Simulation summary

FeCo2NiSe6 (No. 146), substitutional Cd on the Co site (Cd_Co) (site 1 of 2), 1 of 6 replaced
functional: PBEsol
D(E) averaged from about 0.4 eV below to about 0.4 eV above EF: 0.717 states/eV per atom
DOS spin polarization near EF: -12.51 %
cell spin magnetic moment: 4.985 μB
maximum local spin moment: 1.569 μB